DFT results

PBEsol gives the In_Cd defect (site 2 of 4) in Cd₄S₃Te (Pm, monoclinic) (1/16 substitution) a computed gap between filled and empty levels of 0.000 eV.
r²SCAN gives the Cu_Ti defect (site 2 of 2) in D024 TiPt₃ (1/8 substitution) a substitution energy of 2.79 eV.
HSE06 gives W₂Ru₂Cu₃Ni (Fmmm, orthorhombic) an energy of formation of 0.28 eV per atom.
r²SCAN predicts that Sr₁₂Ag₂MgIn (Cmmm, orthorhombic) has an energy of formation of -0.12 eV per atom.